LAK on r²SCAN geometries predicts that cubic BN (F-43m) with O on 3.12% of the N sites (2.7×10²¹ cm⁻³) (periodic array of neutral dopants, at the undoped r2SCAN lattice, no spin-orbit coupling) (remark: not checked against measurements) has an impurity scattering potential for electrons (rms matrix element times cell volume) at q = 1.74 Å⁻¹ and 0.00 eV from the conduction band edge of 96 eV Å³.

r2SCAN meta-GGA gives In2O3:Se (Ia-3, [Se] = 9.5×10²⁰ cm⁻³, 2.08% of O sites) (without spin-orbit coupling, periodic arrangement of neutral dopant atoms, undoped bulk r2SCAN cell dimensions) (remark: not checked against measurements) an impurity scattering potential for electrons (rms matrix element times cell volume) at q = 0.62 Å⁻¹ and 1.21 eV from the conduction band edge of 22 eV Å³.